compound, case, theory, remark, result
argon–vanadium neutral-atom pair in isolation, "pair energy minus the sum of the isolated-atom energies, lowest state found", scalar-relativistic CCSD(T), not checked against measurements, interaction energy (0.5 Å apart) 871.9 eV; interaction energy (0.6 Å apart) 519.4 eV; interaction energy (0.7 Å apart) 316.2 eV; interaction energy (0.8 Å apart) 190.6 eV; interaction energy (0.9 Å apart) 118.8 eV; interaction energy (1 Å apart) 79.27 eV
an isolated pair of neutral Cl and Ir atoms, "lowest electronic state found, relative to the separate atoms", scalar-relativistic MP2, not checked against measurements, interaction energy (0.9 Å apart) 213.9 eV
boron–magnesium neutral-atom pair in isolation, "pair energy minus the sum of the isolated-atom energies, lowest state found", scalar-relativistic CCSD(T), not checked against measurements, interaction energy (0.07 Å apart) 7905.5 eV; interaction energy (0.1 Å apart) 4724.5 eV; interaction energy (0.125 Å apart) 3322.2 eV; interaction energy (0.15 Å apart) 2445.3 eV; interaction energy (0.2 Å apart) 1467.9 eV; interaction energy (0.25 Å apart) 981.0 eV
an isolated pair of neutral Br and Pb atoms, "lowest electronic state found, relative to the separate atoms", scalar-relativistic Hartree-Fock, not checked against measurements, interaction energy (0.35 Å apart) 9836.5 eV; interaction energy (0.4 Å apart) 6803.3 eV; interaction energy (0.45 Å apart) 4801.3 eV; interaction energy (0.5 Å apart) 3420.6 eV; interaction energy (0.6 Å apart) 1850.1 eV; interaction energy (0.7 Å apart) 1084.4 eV
an isolated pair of neutral Ga and Ta atoms, "lowest electronic state found, relative to the separate atoms", scalar-relativistic MP2, "not checked against measurements; lacks spin-orbit coupling, which matters here", interaction energy (1.6 Å apart) 10.81 eV; interaction energy (2 Å apart) 0.031 eV; interaction energy (2.2 Å apart) -1.197 eV; interaction energy (2.4 Å apart) -1.491 eV
rhodium–thallium neutral-atom pair in isolation, "pair energy minus the sum of the isolated-atom energies, lowest state found", scalar-relativistic CCSD(T), not checked against measurements, interaction energy (1 Å apart) 298.6 eV
titanium–technetium neutral-atom pair in isolation, "pair energy minus the sum of the isolated-atom energies, lowest state found", scalar-relativistic MP2, "not checked against measurements; less sure, as one determinant describes the pair poorly", interaction energy (0.3 Å apart) 6531.1 eV; interaction energy (0.7 Å apart) 524.3 eV
carbon–tin neutral-atom pair in isolation, "pair energy minus the sum of the isolated-atom energies, lowest state found", scalar-relativistic CCSD(T), not checked against measurements, interaction energy (0.45 Å apart) 863.5 eV; interaction energy (0.5 Å apart) 644.5 eV; interaction energy (0.6 Å apart) 362.5 eV; interaction energy (0.7 Å apart) 209.9 eV; interaction energy (0.8 Å apart) 126.3 eV; interaction energy (0.9 Å apart) 78.24 eV
an isolated pair of neutral Si and Kr atoms, "lowest electronic state found, relative to the separate atoms", scalar-relativistic PBE0, not checked against measurements, interaction energy (1.8 Å apart) 4.710 eV; interaction energy (2 Å apart) 2.083 eV; interaction energy (2.2 Å apart) 0.862 eV; interaction energy (2.4 Å apart) 0.298 eV; interaction energy (2.6 Å apart) 0.051 eV; interaction energy (2.8 Å apart) -0.045 eV
magnesium–antimony neutral-atom pair in isolation, "pair energy minus the sum of the isolated-atom energies, lowest state found", scalar-relativistic PBE0, not checked against measurements; the basis may hold a barely bound electron too tightly, interaction energy (0.4 Å apart) 2200.0 eV
germanium–mercury neutral-atom pair in isolation, "pair energy minus the sum of the isolated-atom energies, lowest state found", scalar-relativistic ωB97M-V, not checked against measurements, interaction energy (2.4 Å apart) -0.286 eV
niobium–osmium neutral-atom pair in isolation, "pair energy minus the sum of the isolated-atom energies, lowest state found", scalar-relativistic ωB97M-V, not checked against measurements, interaction energy (0.35 Å apart) 10443.4 eV; interaction energy (0.4 Å apart) 7167.5 eV; interaction energy (0.45 Å apart) 5012.4 eV; interaction energy (0.5 Å apart) 3535.3 eV; interaction energy (0.6 Å apart) 1883.3 eV; interaction energy (0.7 Å apart) 1079.9 eV
gallium–zirconium neutral-atom pair in isolation, "pair energy minus the sum of the isolated-atom energies, lowest state found", scalar-relativistic ωB97M-V, not checked against measurements, interaction energy (0.3 Å apart) 7957.1 eV; interaction energy (0.35 Å apart) 5361.6 eV; interaction energy (0.4 Å apart) 3724.0 eV; interaction energy (0.45 Å apart) 2653.7 eV; interaction energy (0.5 Å apart) 1953.8 eV; interaction energy (0.6 Å apart) 1070.2 eV
oxygen–chlorine neutral-atom pair in isolation, "pair energy minus the sum of the isolated-atom energies, lowest state found", scalar-relativistic ωB97M-V, not checked against measurements, interaction energy (0.35 Å apart) 908.2 eV; interaction energy (0.4 Å apart) 651.8 eV; interaction energy (0.45 Å apart) 485.3 eV; interaction energy (0.5 Å apart) 372.5 eV; interaction energy (0.6 Å apart) 225.0 eV; interaction energy (0.7 Å apart) 126.6 eV
krypton–iridium neutral-atom pair in isolation, "pair energy minus the sum of the isolated-atom energies, lowest state found", scalar-relativistic LDA, not checked against measurements, interaction energy (0.8 Å apart) 584.9 eV; interaction energy (0.9 Å apart) 359.3 eV; interaction energy (1 Å apart) 223.1 eV
an isolated pair of neutral Mg and Pb atoms, "lowest electronic state found, relative to the separate atoms", scalar-relativistic LDA, "not checked against measurements; lacks spin-orbit coupling, which matters here", interaction energy (1.6 Å apart) 11.39 eV; interaction energy (1.8 Å apart) 4.887 eV; interaction energy (2 Å apart) 1.552 eV; interaction energy (2.2 Å apart) -0.133 eV; interaction energy (2.4 Å apart) -0.920 eV; interaction energy (2.6 Å apart) -1.215 eV
an isolated pair of neutral Al and Y atoms, "lowest electronic state found, relative to the separate atoms", scalar-relativistic MP2, "not checked against measurements; less sure, as one determinant describes the pair poorly", interaction energy (2.4 Å apart) -0.476 eV
an isolated pair of neutral C and P atoms, "lowest electronic state found, relative to the separate atoms", scalar-relativistic Hartree-Fock, not checked against measurements, interaction energy (0.3 Å apart) 976.5 eV; interaction energy (0.35 Å apart) 678.0 eV; interaction energy (0.4 Å apart) 481.6 eV; interaction energy (0.45 Å apart) 350.3 eV; interaction energy (0.5 Å apart) 261.0 eV; interaction energy (0.6 Å apart) 155.2 eV
an isolated pair of neutral Be and As atoms, "lowest electronic state found, relative to the separate atoms", scalar-relativistic LDA, not checked against measurements, interaction energy (0.1 Å apart) 9240.7 eV; interaction energy (0.125 Å apart) 6413.0 eV; interaction energy (0.15 Å apart) 4641.4 eV; interaction energy (0.2 Å apart) 2637.8 eV; interaction energy (0.25 Å apart) 1635.4 eV; interaction energy (0.3 Å apart) 1090.7 eV
neon–cobalt neutral-atom pair in isolation, "pair energy minus the sum of the isolated-atom energies, lowest state found", scalar-relativistic Hartree-Fock, not checked against measurements, interaction energy (0.45 Å apart) 731.7 eV; interaction energy (0.5 Å apart) 525.7 eV; interaction energy (0.6 Å apart) 293.5 eV; interaction energy (0.7 Å apart) 178.7 eV; interaction energy (0.8 Å apart) 114.4 eV; interaction energy (0.9 Å apart) 73.96 eV
gallium–yttrium neutral-atom pair in isolation, "pair energy minus the sum of the isolated-atom energies, lowest state found", scalar-relativistic CCSD(T), not checked against measurements, interaction energy (0.9 Å apart) 216.0 eV; interaction energy (1 Å apart) 140.0 eV; interaction energy (1.1 Å apart) 92.46 eV; interaction energy (1.2 Å apart) 61.58 eV; interaction energy (1.3 Å apart) 41.23 eV; interaction energy (1.4 Å apart) 27.75 eV
niobium–tin neutral-atom pair in isolation, "pair energy minus the sum of the isolated-atom energies, lowest state found", scalar-relativistic CCSD(T), not checked against measurements, interaction energy (1.1 Å apart) 156.9 eV; interaction energy (1.2 Å apart) 105.4 eV; interaction energy (1.3 Å apart) 71.01 eV; interaction energy (1.4 Å apart) 47.24 eV; interaction energy (1.5 Å apart) 31.13 eV; interaction energy (1.6 Å apart) 20.30 eV
yttrium–lanthanum neutral-atom pair in isolation, "pair energy minus the sum of the isolated-atom energies, lowest state found", scalar-relativistic PBE0, not checked against measurements, interaction energy (1.4 Å apart) 55.52 eV; interaction energy (1.5 Å apart) 37.02 eV; interaction energy (1.6 Å apart) 24.49 eV; interaction energy (1.8 Å apart) 10.02 eV; interaction energy (2 Å apart) 2.930 eV; interaction energy (2.2 Å apart) -0.237 eV
iodine–rhenium neutral-atom pair in isolation, "pair energy minus the sum of the isolated-atom energies, lowest state found", scalar-relativistic LDA, not checked against measurements, interaction energy (0.4 Å apart) 8505.9 eV; interaction energy (0.45 Å apart) 5893.6 eV; interaction energy (0.5 Å apart) 4223.6 eV; interaction energy (0.6 Å apart) 2326.5 eV; interaction energy (0.7 Å apart) 1335.6 eV; interaction energy (0.8 Å apart) 790.8 eV
argon–krypton neutral-atom pair in isolation, "pair energy minus the sum of the isolated-atom energies, lowest state found", scalar-relativistic Hartree-Fock, the same calculation in r2SCAN missed its lab check on noble gases' repulsion below 80 eV, interaction energy (0.5 Å apart) 1251.7 eV; interaction energy (0.6 Å apart) 714.5 eV; interaction energy (0.7 Å apart) 449.1 eV; interaction energy (0.8 Å apart) 299.6 eV; interaction energy (0.9 Å apart) 205.0 eV; interaction energy (1 Å apart) 140.8 eV
an isolated pair of neutral Ti and Sb atoms, "lowest electronic state found, relative to the separate atoms", scalar-relativistic PBE0, not checked against measurements, interaction energy (0.25 Å apart) 11411.8 eV; interaction energy (0.3 Å apart) 7368.6 eV; interaction energy (0.35 Å apart) 4966.2 eV; interaction energy (0.4 Å apart) 3482.3 eV; interaction energy (0.45 Å apart) 2527.0 eV; interaction energy (0.5 Å apart) 1882.8 eV
an isolated pair of neutral Sr and W atoms, "lowest electronic state found, relative to the separate atoms", scalar-relativistic Hartree-Fock, not checked against measurements, interaction energy (0.8 Å apart) 592.1 eV; interaction energy (0.9 Å apart) 369.4 eV; interaction energy (1 Å apart) 235.4 eV
iron–hafnium neutral-atom pair in isolation, "pair energy minus the sum of the isolated-atom energies, lowest state found", scalar-relativistic ωB97M-V, not checked against measurements, interaction energy (0.7 Å apart) 664.0 eV; interaction energy (0.8 Å apart) 365.3 eV; interaction energy (0.9 Å apart) 206.3 eV
an isolated pair of neutral Na and Mg atoms, "lowest electronic state found, relative to the separate atoms", scalar-relativistic LDA, not checked against measurements, interaction energy (0.1 Å apart) 9921.9 eV; interaction energy (0.125 Å apart) 6967.5 eV; interaction energy (0.15 Å apart) 5153.3 eV; interaction energy (0.2 Å apart) 3097.9 eV; interaction energy (0.25 Å apart) 1979.8 eV; interaction energy (0.3 Å apart) 1312.7 eV
an isolated pair of neutral Ga and Ru atoms, "lowest electronic state found, relative to the separate atoms", scalar-relativistic Hartree-Fock, not checked against measurements, interaction energy (0.3 Å apart) 8602.5 eV; interaction energy (0.35 Å apart) 5774.3 eV; interaction energy (0.4 Å apart) 3999.0 eV; interaction energy (0.45 Å apart) 2880.3 eV; interaction energy (0.5 Å apart) 2105.2 eV; interaction energy (0.6 Å apart) 1097.8 eV
carbon–zinc neutral-atom pair in isolation, "pair energy minus the sum of the isolated-atom energies, lowest state found", scalar-relativistic r2SCAN, not checked against measurements, interaction energy (0.4 Å apart) 734.0 eV; interaction energy (0.45 Å apart) 527.7 eV; interaction energy (0.5 Å apart) 376.9 eV; interaction energy (0.6 Å apart) 200.2 eV; interaction energy (0.7 Å apart) 113.9 eV; interaction energy (0.8 Å apart) 68.51 eV
an isolated pair of neutral Ag and Au atoms, "lowest electronic state found, relative to the separate atoms", scalar-relativistic LDA, not checked against measurements, interaction energy (0.4 Å apart) 8211.7 eV; interaction energy (0.45 Å apart) 5709.1 eV; interaction energy (0.5 Å apart) 4092.7 eV; interaction energy (0.6 Å apart) 2253.6 eV; interaction energy (0.7 Å apart) 1293.1 eV; interaction energy (0.8 Å apart) 757.7 eV